Computed values

optB88-vdW//r²SCAN+rVV10 predicts that the reaction C2H2N3* + H2 → triazole + H* at a full inhibitor layer of 1,2,4-triazole (bound by triazole + OH* → C2H2N3* + H2O; 3.4 per nm²) on OH-terminated amorphous SiO2 (4.1 OH nm⁻²) (1.45 nm² cell) (remark: r2SCAN+rVV10 missed its lab check on layers' densities and losses; one patch of a glass that a learned potential made; the slab has a lower form) has an activation energy from the adsorbed state of 1.45 eV, an energy of the transition state with respect to the separated reactants of 1.30 eV, an energy of the adsorbed products relative to the separated reactants of -0.03 eV, an energy of the separated products relative to the separated reactants of 0.79 eV and a desorption energy of the gaseous by-product of 0.83 eV.

rev-vdW-DF2//r²SCAN+rVV10 predicts that the etch step Cl(g) → Cl (on the site's own Si), with the surface's Ge-Si (the named bond) parted (the first reaction of Cl• near the Si-Ge back bond of (*Ge)(*Si)SiCl2; once the site has reacted with 1 Cl2; Ge in place of one of the site's Si neighbours) on Si(100)-(2×1) slab fully Cl-capped at the dimers, one Cl per dimer atom (1.18 nm² cell) (remark: r2SCAN+rVV10 missed its lab check on barriers; another bond may react more easily; includes the strain of a crowded layer; semilocal DFT tends to lower or remove radicals' barriers; the path was followed in a higher electronic state; the saddle may be that of another motion) has an activation barrier relative to the adsorbed state of 0.04 eV and a reverse activation energy of 1.97 eV.